Simulation summary

DFT (r2SCAN) run on KGaPbS₄ [I4̄] finished: elastic tensor component C13 = 12.38 GPa, elastic tensor component C33 = 21.67 GPa, elastic tensor component C44 = 8.74 GPa, Voigt-Reuss-Hill Poisson ratio ν_VRH = 0.287, v_L (polycrystal) = 2.955 km/s, polycrystalline shear wave velocity = 1.615 km/s
DFT-PBEsol run on Ti₄CrN₄ [I4/m] finished: elastic tensor component C13 = 94.71 GPa, elastic tensor component C33 = 590.1 GPa, elastic tensor component C44 = 148.1 GPa, Voigt-Reuss-Hill Poisson ratio ν_VRH = 0.220, v_L (polycrystal) = 9.278 km/s, polycrystalline shear wave velocity = 5.558 km/s
DFT-PBEsol run on Co8Pt [I4/mmm] finished: elastic tensor component C13 = 195.4 GPa, elastic tensor component C33 = 337.1 GPa, elastic tensor component C44 = 164.8 GPa, maximum atom-resolved spin moment = 1.707 Bohr magnetons, Voigt-Reuss-Hill Poisson ratio ν_VRH = 0.291, v_L (polycrystal) = 5.995 km/s
rVV10 run on HfVS₂Se₂ [P3̄m1] finished: elastic tensor component C13 = 12.56 GPa, elastic tensor component C33 = 45.14 GPa, elastic tensor component C44 = 12.14 GPa, maximum atom-resolved spin moment = 1.182 Bohr magnetons, Voigt-Reuss-Hill Poisson ratio ν_VRH = 0.246
DFT-PBEsol run on LuSb₂O₄Cl [P4/mmm] finished: elastic tensor component C13 = 36.73 GPa, elastic tensor component C33 = 105.9 GPa, elastic tensor component C44 = 30.47 GPa, Voigt-Reuss-Hill Poisson ratio ν_VRH = 0.267, v_L (polycrystal) = 4.638 km/s, polycrystalline shear wave velocity = 2.615 km/s
DFT (r2SCAN) run on TiCuAl2 [P4/mmm] finished: elastic tensor component C13 = 101.5 GPa, elastic tensor component C33 = 176.5 GPa, elastic tensor component C44 = 119.1 GPa, Voigt-Reuss-Hill Poisson ratio ν_VRH = 0.250, v_L (polycrystal) = 7.009 km/s, polycrystalline shear wave velocity = 4.048 km/s
r2SCAN+rVV10 run on TaB₂ [P6/mmm], on the lattice of CrB2 finished: elastic tensor component C13 = 409.0 GPa, elastic tensor component C33 = 871.6 GPa, elastic tensor component C44 = 415.8 GPa, Voigt-Reuss-Hill Poisson ratio ν_VRH = 0.246, v_L (polycrystal) = 8.450 km/s, polycrystalline shear wave velocity = 4.905 km/s
DFT-PBEsol run on Be4ZnTe5 [I-4m2] finished: elastic tensor component C13 = 41.07 GPa, elastic tensor component C33 = 93.58 GPa, elastic tensor component C44 = 44.88 GPa, optical transition energy (median) = 4.984 eV, Voigt-Reuss-Hill Poisson ratio ν_VRH = 0.243, v_L (polycrystal) = 4.487 km/s
DFT (LDA) run on PtPdGeSi [P4mm] finished: elastic tensor component C13 = 125.6 GPa, elastic tensor component C33 = 363.1 GPa, elastic tensor component C44 = 76.09 GPa, Voigt-Reuss-Hill Poisson ratio ν_VRH = 0.334, v_L (polycrystal) = 4.776 km/s, polycrystalline shear wave velocity = 2.386 km/s
DFT (r2SCAN) run on KYS₂ [R3̄m] finished: elastic tensor component C13 = 24.98 GPa, elastic tensor component C33 = 77.08 GPa, elastic tensor component C44 = 28.88 GPa, Voigt-Reuss-Hill Poisson ratio ν_VRH = 0.232, v_L (polycrystal) = 5.353 km/s, polycrystalline shear wave velocity = 3.164 km/s
DFT (r2SCAN) run on Cu2Al [I4/mmm], on the lattice of Ni2Al finished: elastic tensor component C13 = 211.4 GPa, elastic tensor component C33 = 199.1 GPa, elastic tensor component C44 = 160.3 GPa, polycrystalline shear wave velocity = 2.696 km/s, elastic Debye temperature θ_D = 403.9 K
DFT (r2SCAN) run on K2HgSiSe4 [I-42m], on the lattice of K2HgGeSe4 finished: elastic tensor component C13 = 8.76 GPa, elastic tensor component C33 = 75.17 GPa, elastic tensor component C44 = 7.88 GPa, Voigt-Reuss-Hill Poisson ratio ν_VRH = 0.281, v_L (polycrystal) = 2.905 km/s, polycrystalline shear wave velocity = 1.602 km/s
rVV10 run on Nb3VSe8 [P-6m2] finished: elastic tensor component C13 = 15.95 GPa, elastic tensor component C33 = 49.80 GPa, elastic tensor component C44 = 11.73 GPa, maximum atom-resolved spin moment = 0.991 Bohr magnetons, Voigt-Reuss-Hill Poisson ratio ν_VRH = 0.270
DFT-PBEsol run on MgCo₂Pb [P4/mmm], on the lattice of MgCo2Sn finished: elastic tensor component C13 = 148.4 GPa, elastic tensor component C33 = 230.8 GPa, elastic tensor component C44 = 100.0 GPa, maximum atom-resolved spin moment = 0.000 Bohr magnetons, Voigt-Reuss-Hill Poisson ratio ν_VRH = 0.305, v_L (polycrystal) = 5.024 km/s
DFT-PBEsol run on SnGeSe₄ [P4̄2c] finished: elastic tensor component C13 = 24.37 GPa, elastic tensor component C33 = 35.37 GPa, elastic tensor component C44 = 18.94 GPa, Voigt-Reuss-Hill Poisson ratio ν_VRH = 0.317, v_L (polycrystal) = 2.598 km/s, polycrystalline shear wave velocity = 1.344 km/s
DFT (r2SCAN) run on InGaSb₂ [P4̄m2] finished: elastic tensor component C13 = 41.11 GPa, elastic tensor component C33 = 81.54 GPa, elastic tensor component C44 = 19.02 GPa, Voigt-Reuss-Hill Poisson ratio ν_VRH = 0.331, v_L (polycrystal) = 3.407 km/s, polycrystalline shear wave velocity = 1.710 km/s
DFT-PBEsol run on Al4GeSb2Se [I-42m], on the lattice of Ga4GeSb2Se finished: elastic tensor component C13 = 44.67 GPa, elastic tensor component C33 = 85.83 GPa, elastic tensor component C44 = 37.87 GPa, Voigt-Reuss-Hill Poisson ratio ν_VRH = 0.283, v_L (polycrystal) = 4.948 km/s, polycrystalline shear wave velocity = 2.721 km/s
DFT-PBEsol run on BeCdSi₂As₄ [I4̄] finished: elastic tensor component C13 = 54.74 GPa, elastic tensor component C33 = 112.9 GPa, elastic tensor component C44 = 54.51 GPa, Voigt-Reuss-Hill Poisson ratio ν_VRH = 0.259, v_L (polycrystal) = 5.284 km/s, polycrystalline shear wave velocity = 3.016 km/s
hybrid DFT (HSE06) run on Pt5Mn [P4/mmm] (remark: not the ground state) finished: elastic tensor component C13 = 207.9 GPa, elastic tensor component C33 = 282.7 GPa, elastic tensor component C44 = 83.97 GPa, maximum atom-resolved spin moment = 4.361 Bohr magnetons, Voigt-Reuss-Hill Poisson ratio ν_VRH = 0.367, v_L (polycrystal) = 4.104 km/s
hybrid DFT (HSE06) run on BaLa₂Co [R3̄m] finished: elastic tensor component C13 = 8.78 GPa, elastic tensor component C33 = 32.18 GPa, elastic tensor component C44 = 4.01 GPa, Voigt-Reuss-Hill Poisson ratio ν_VRH = 0.346, v_L (polycrystal) = 2.420 km/s, polycrystalline shear wave velocity = 1.174 km/s
DFT (r2SCAN) run on OsPt₄Ni₃ [I4/mmm] finished: elastic tensor component C13 = 203.3 GPa, elastic tensor component C33 = 349.4 GPa, elastic tensor component C44 = 96.96 GPa, maximum atom-resolved spin moment = 0.943 Bohr magnetons, Voigt-Reuss-Hill Poisson ratio ν_VRH = 0.341, v_L (polycrystal) = 4.575 km/s
DFT-PBEsol run on Nb₂WMo [P4/mmm] finished: elastic tensor component C13 = 159.8 GPa, elastic tensor component C33 = 405.3 GPa, elastic tensor component C44 = 66.77 GPa, Voigt-Reuss-Hill Poisson ratio ν_VRH = 0.340, v_L (polycrystal) = 5.517 km/s, polycrystalline shear wave velocity = 2.717 km/s
DFT-PBEsol run on Cs₂TlCl₅ [I4mm] finished: elastic tensor component C13 = 8.72 GPa, elastic tensor component C33 = 14.44 GPa, elastic tensor component C44 = 2.78 GPa, Voigt-Reuss-Hill Poisson ratio ν_VRH = 0.362, v_L (polycrystal) = 1.971 km/s, polycrystalline shear wave velocity = 0.918 km/s
DFT-PBEsol run on HfZnGa₂ [P4/mmm] finished: elastic tensor component C13 = 73.54 GPa, elastic tensor component C33 = 220.4 GPa, elastic tensor component C44 = 68.46 GPa, Voigt-Reuss-Hill Poisson ratio ν_VRH = 0.254, v_L (polycrystal) = 4.610 km/s, polycrystalline shear wave velocity = 2.647 km/s
DFT (r2SCAN) run on Fe₉Co₂Pd [P4/mmm] finished: elastic tensor component C13 = 143.9 GPa, elastic tensor component C33 = 277.9 GPa, elastic tensor component C44 = 122.4 GPa, maximum atom-resolved spin moment = 3.033 Bohr magnetons, orbital contribution to the magnetic moment of the most magnetic element = 0.053 Bohr magnetons, Voigt-Reuss-Hill Poisson ratio ν_VRH = 0.288
DFT (r2SCAN) run on CrPt₅ [P4/mmm] finished: elastic tensor component C13 = 194.9 GPa, elastic tensor component C33 = 332.7 GPa, elastic tensor component C44 = 85.70 GPa, maximum atom-resolved spin moment = 3.001 Bohr magnetons, Voigt-Reuss-Hill Poisson ratio ν_VRH = 0.348, v_L (polycrystal) = 4.311 km/s
DFT-PBEsol run on UFe₂Si₂ [I4/mmm] finished: elastic tensor component C13 = 116.5 GPa, elastic tensor component C33 = 336.8 GPa, elastic tensor component C44 = 113.8 GPa, maximum atom-resolved spin moment = 0.418 Bohr magnetons, Voigt-Reuss-Hill Poisson ratio ν_VRH = 0.310
DFT (r2SCAN) run on BaHSeI [P6₃mc] finished: elastic tensor component C13 = 11.14 GPa, elastic tensor component C33 = 21.84 GPa, elastic tensor component C44 = 8.69 GPa, Voigt-Reuss-Hill Poisson ratio ν_VRH = 0.351, v_L (polycrystal) = 2.461 km/s, polycrystalline shear wave velocity = 1.178 km/s
DFT-PBEsol run on Ag₂ClI [P3m1] finished: elastic tensor component C13 = 29.49 GPa, elastic tensor component C33 = 41.79 GPa, elastic tensor component C44 = 3.16 GPa, Voigt-Reuss-Hill Poisson ratio ν_VRH = 0.439, v_L (polycrystal) = 2.736 km/s, polycrystalline shear wave velocity = 0.905 km/s
DFT-PBEsol run on MnPt4Zn [P4/mmm] (remark: not the ground state) finished: elastic tensor component C13 = 178.8 GPa, elastic tensor component C33 = 276.8 GPa, elastic tensor component C44 = 92.20 GPa, maximum atom-resolved spin moment = 3.558 Bohr magnetons, Voigt-Reuss-Hill Poisson ratio ν_VRH = 0.347, v_L (polycrystal) = 4.280 km/s
DFT-PBEsol run on MgCd2HgTe4 [P3m1] finished: elastic tensor component C13 = 26.95 GPa, elastic tensor component C33 = 66.56 GPa, elastic tensor component C44 = 10.82 GPa, Voigt-Reuss-Hill Poisson ratio ν_VRH = 0.354, v_L (polycrystal) = 3.130 km/s, polycrystalline shear wave velocity = 1.486 km/s
DFT (r2SCAN) run on BaMnAl₆ [P4/mmm] finished: elastic tensor component C13 = 47.47 GPa, elastic tensor component C33 = 112.3 GPa, elastic tensor component C44 = 17.03 GPa, maximum atom-resolved spin moment = 3.356 Bohr magnetons, orbital contribution to the magnetic moment of the most magnetic element = 0.016 Bohr magnetons, Voigt-Reuss-Hill Poisson ratio ν_VRH = 0.329